Simulation summary

At the DFT-PBE level, V$_2$InC in P6$_3$/mmc shows a density of states N(E) averaged over approximately E$_F$ ± 0.2 eV of 0.626 states/eV per atom.
According to DFT-r2SCAN, ordered CaHf$_{0.5}$Zr$_{0.5}$O$_3$ in P4/mmm (lattice fixed to that of Sr$_2$HfZrO$_6$) has a mean NN distance of 2.232 Å and a ⟨d$_{NN}$⟩ (Ca site, 12-fold coordination) of 2.922 Å.
According to HSE06@PBE, ordered W$_{0.5}$Mo$_{0.5}$Se$_{1.5}$Te$_{0.5}$ in P3m1 (-1.5% [1$\bar{1}$00] uniaxial strain) has a computed E$_g$ of 1.09 eV.
According to HSE06@PBE, ZnSnO$_3$ in C2/m has a computed E$_g$ of 2.76 eV. When ZnSnO3 (phase not stated) is measured, the band gap is 3.5 eV (1e+20 carriers per cm³).